1. SnTe2 [I41/amd], neutral copper interstitial defect (Cu_i), 24 atoms/cell: rev-vdW-DF2 density of states within about 0.4 eV of the Fermi level 0.645 states/eV per atom
2. TaNb2HfC3 [R3m], neutral hafnium-site vacancy (VHf), 28 atoms/cell: r2SCAN+SOC density of states within about 0.4 eV of the Fermi level 0.388 states/eV per atom
3. LiCa2Ag3 [P-3m1]: GGA-PBE density of states within about 0.4 eV of the Fermi level 0.480 states/eV per atom, highest zone-centre vibration of the computed cell 217.7 cm⁻¹
4. Pd: GGA-PBEsol (remark: doubtful) density of states within about 0.4 eV of the Fermi level 1.651 states/eV per atom
5. Hf4C3N [Pm-3m], neutral carbon-site vacancy (VC), 32 atoms/cell: r²SCAN density of states within about 0.4 eV of the Fermi level 0.180 states/eV per atom
6. ordered Hf0.5Zr0.5N [R-3m]: r2SCAN+rVV10 density of states within about 0.4 eV of the Fermi level 0.306 states/eV per atom
7. NbMoS2Se2 [P3m1], neutral selenium-site vacancy (VSe) (site 2 of 4), 36 atoms/cell: rev-vdW-DF2 density of states within about 0.4 eV of the Fermi level 0.475 states/eV per atom
8. τ-Co23B6, nickel replacing cobalt (NiCo) (next to 4 Co), 1 out of 23: GGA-PBEsol density of states within about 0.4 eV of the Fermi level 1.127 states/eV per atom, spin polarisation near the Fermi level -53.78 %, net spin moment of the cell 26.2 μB, largest spin moment on one atom 1.884 μB